Calculated properties

H loss from cyclo[C(CH₂CH₃)CH₂CH₂CH₂CH₂CH]* to the surface, giving cyclo[C(CH₂CH₃)CH₂CH₂CH₂CHCH]* + H*, on Mo(321) / r2SCAN+rVV10//rev-vdW-DF2 (remark: not checked against measurements) / reaction energy E_rxn, non-interacting separate adsorbates -0.90 eV